We ran ωB97X-D3(BJ) on gaseous Ta(O)Me2⁻ (singlet, anion of: dimethyloxotantalum) and found that its Ta Hirshfeld charge is 0.18 e, its O Hirshfeld charge is -0.50 e and its net Hirshfeld charge of each methyl (CH3) ligand is -0.34 e.